Calculated properties

At the rMGGAC level, K2MgI4 [Cmmm] shows a CBM effective mass of 0.45 mₑ.

At the r2SCAN+D3(BJ) level, C30H36Br2N2O4 [P-1, No. 2] (1.5 GPa) (remark: doubtful: two programs disagree under rVV10) shows a CBM effective mass of 3.09 mₑ.